PBEsol (partly with r²SCAN force constants) + T-matrix and Boltzmann transport predicts that Gd(Si) in 4H-carborundum (P63mc) (4H polytype, quasicubic silicon site, -1 charge state, defect density 1 × 10²⁰ cm⁻³, without phonon-electron scattering) (remark: the same calculation in r2SCAN missed its lab check on dopants that give free carriers; the defect's scattering is probably a little low; from a small supercell, whose images affect the defect strongly) has an in-plane (⊥ c) lattice thermal conductivity at 300 K of 130 W/(m K) and a c-axis lattice thermal conductivity κL at 300 K of 115 W/(m K).